First-principles data

compound	space group	system	functional	remark	result
BInN2	Cm, #8	under uniaxial strain of +2% in the [010] direction	MACE-MPA-0 (machine-learned potential)	-	strain energy Es 5.962 meV atom⁻¹; uniaxial stress (+ tensile, − compressive) 8.002 GPa
B2NP	Pmm2	at 1 GPa	HSE06@PBE	-	calculated Eg (direct) 2.227 eV
Al2NP	R3m, #160	-	optB86b-vdW	-	volume per atom 15 A^3/atom
Bi2GeSTe3	-	atomically thin sheet, uniaxial strain of +4.5% in the sheet plane, transverse to the shortest primitive vector	PBE	doubtful	electron affinity 5.2 eV